Task: estimate the DLPNO-CCSD(T)/CBS//B3LYP-D4 plus ωB97M-V/SMD solvation with no outer waters result for the substitution step from [Hf(OH)4(H2O)2] + C3H6O3 to [Hf(C3H4O3)(OH)2(H2O)3] + H2O in water (ligand, in any protonation state: L-lactate) (remark: not checked against measurements, and ωB97M-V/SMD's mean absolute error on binding constants is 8.1 log units).
Answer: log10 of the equilibrium constant at 25 °C 5.2

Q: What does PBE0-D3(BJ)/SMD//B3LYP-D4 with 12 explicit outer waters give for the aqueous equilibrium [GeCl(OH)3] + Cl⁻ + H⁺ ⇌ [GeCl2(OH)2(H2O)] (remark: not checked against measurements, and ωB97M-V/SMD's mean absolute error on binding constants is 1.8 log units)?
A: The log10 of the equilibrium constant at 25 °C is -5.3.